Computed values

PbIn2BaO6 (No. 148) / HSE06+BSE / binding energy of the first direct exciton 0.523 eV / refractive index at 589 nm including excitonic effects 2.069